| Crystal | Symmetry | measured | Method | Result |
|---|---|---|---|---|
| Cl$_4$O$_2$F$_6$ | #2 | - | r²SCAN+rVV10 | density 2.38 g/cm³; crystal binding energy relative to isolated atoms 1.86 eV/atom |
| PuSrO$_4$ | #12 | PuSrO4 (rhombohedral, R-3m): density 7.72 g/cm³ | DFT (r2SCAN) | density 8.04 g/cm³; crystal binding energy relative to isolated atoms 5.68 eV/atom |
| KMg4Sb3 | R-3m | - | DFT (PBE) | density 3.35 g/cm³; crystal binding energy relative to isolated atoms 2.34 eV/atom |
| ScMgCsF$_6$ | #216 | - | DFT (r2SCAN) | density 3.77 g/cm³; crystal binding energy relative to isolated atoms 5.09 eV/atom |
| HfSrSiO$_5$ | #15 | - | DFT (r2SCAN) | density 5.81 g/cm³; signed distance to the hull of all other phases (positive above) 8 meV/atom; crystal binding energy relative to isolated atoms 6.84 eV/atom |
| KTl2ScF6 | I4/m | - | DFT (r2SCAN) | density 5.60 g/cm³; signed distance to the hull of all other phases (positive above) -3 meV/atom; crystal binding energy relative to isolated atoms 4.54 eV/atom |
| Fe$_2$OCl$_4$·4H$_2$O | #111 | - | r²SCAN+U+rVV10 | density 1.98 g/cm³; signed distance to the hull of all other phases (positive above) 37 meV/atom |
| Nb$_3$Zr | #129 | - | DFT (r2SCAN) | density 7.96 g/cm³; signed distance to the hull of all other phases (positive above) 44 meV/atom; crystal binding energy relative to isolated atoms 6.20 eV/atom; density of states at the Fermi level 1.49 per eV per atom |
| CoFe$_3$HfLu | #160 | - | DFT (r2SCAN) | density 10.79 g/cm³; signed distance to the hull of all other phases (positive above) 25 meV/atom; crystal binding energy relative to isolated atoms 5.10 eV/atom; density of states at the Fermi level 0.56 per eV per atom |
| PtTl$_2$S$_2$ | #55 | - | r²SCAN+rVV10 | density 9.38 g/cm³; crystal binding energy relative to isolated atoms 3.85 eV/atom |
| lithium aluminum nitride | #72 | Li3AlN2 (cubic, Ia-3): density 2.33 g/cm³ (experimental) | DFT (r2SCAN) | density 2.27 g/cm³; signed distance to the hull of all other phases (positive above) 51 meV/atom; crystal binding energy relative to isolated atoms 3.93 eV/atom |
| AgFe2O4 | P-1 | - | DFT (r2SCAN) | density 5.11 g/cm³; signed distance to the hull of all other phases (positive above) 93 meV/atom; crystal binding energy relative to isolated atoms 4.53 eV/atom |